Computed values

PdAg3(111) slab (space group Pm-3m, no. 221), film thickness 7.1 Å by PBE (remark: doubtful) → DOS within ~0.2 eV of EF 0.185 states/eV per atom
ordered In0.5GaAl0.5O3 (space group Cm, no. 8), neutral vacant Ga site (VGa) (site 1 of 2), supercell size: 30 atoms by PBEsol → net spin magnetisation per cell 3 Bohr magnetons, largest on-site spin moment 0.490 Bohr magnetons
ordered Ge0.5Si0.5O2 (space group P21, no. 4) by LDA → mean atomic volume 14.0 Å3/atom
Ga2In3AlAs6 (space group P1, no. 1) by LAK → average electron effective mass 0.07 mₑ
TiCl3, 2D form by HSE06 → ionization potential 6.96 eV
LiZnNbO4 (space group P4122), neutral Li-on-Nb antisite, 28-atom cell, from the pure elements by MACE-MPA-0+D3(BJ) (machine-learned potential) → E_form 8.22 eV
NbCuO3(100) slab (space group C2/m, no. 12), film thickness 10.2 Å by AM05 → ionization potential 5.66 eV
Si3GeO8 (space group C2/m) by PBE → ρ_calc 4.624 g/cm³, mean nearest-neighbour distance 1.794 angstrom, unit cell dimension a 8.601 angstrom, lattice parameter b 5.518 angstrom, c-axis lattice parameter 4.312 angstrom, lattice angle β of the conventional cell 90.44 °
Al2Ru3Si (space group P-3m1, no. 164) by PBEsol → incompressibility 243 GPa
Ge2BiSbTe5 (space group Cm, no. 8) by LDA (remark: doubtful: it includes the strain energy of another functional's geometry) → ΔE_mix vs. Cm Ge2Sb2Te5 and Cm Ge2Bi2Te5 1.380 meV/atom
Mg3ZnHg2O6 (space group C2) by MACE-MPA-0 (machine-learned potential) → incompressibility 96 GPa
MgCaLi4Si2 (space group R3m, no. 160) by PBEsol → DOS within ~0.2 eV of EF 0.158 states/eV per atom, Hill shear modulus 17.57 GPa, Hill-averaged Young's modulus 43.42 GPa, C11 88.16 GPa, C12 13.86 GPa, C13 25.20 GPa